Computed values

Ti3AlC(001)/amorphous HfO2/Ti3AlC(001), Al atom (bonded to 1 C at 2.17 Å, 5 Ti at 2.90 to 3.06 Å and 1 Hf at 3.33 Å; bonded to the added C; in the electrode's outer plane) at C on O's site (0.4 Å outside the electrode's outer plane) in a stack
functional: PBEsol ΔSCF on r2SCAN geometries
remark: atoms' shifts narrowly missed their lab check; one small model of the interface; includes a wider rearrangement of the stack; atoms move off their sites; the stack's own moments are left out
Al 2p CEBE (zero at EF, scale calibrated to one measured line): 72.94 eV